Calculated properties

SrYCuS3 [#62] | r²SCAN+rVV10 | magnetization M: 0.00 Bohr magnetons per atom